First-principles data

- a single Cu adatom on Cu(100) with Au in a quarter of its top layer: r2SCAN+rVV10 (remark: not checked against measurements; the added element's arrangement is assumed) hopping diffusion barrier in the easiest direction 0.633 eV, barrier for exchange with a surface atom 0.590 eV
- Cl substituting for Co at the Σ9 (221)[1-10] symmetric tilt grain boundary in fluorite CoSi2, substituting for Co 0.6 Å from the boundary plane, one solute atom per 1.27 nm²: r²SCAN (remark: not checked against measurements) segregation energy from a substitutional site in bulk CoSi2 (negative if bound) -0.13 eV
- phenol adsorbed on bare NiSi(010), in the setting Pnma, whose b is the shortest axis, coverage 0.89 per nm², intact: vdW-DF2 (remark: not checked against measurements; the thin slab distorts; the surface is metastable, as it has a lower form) adsorption energy (negative if bound) 0.02 eV
- gaseous AlFI2: RPBE//r2SCAN+rVV10 (remark: only r2SCAN+rVV10 has a lab check's verdict) dimerisation energy (per dimer, negative if bound) -1.23 eV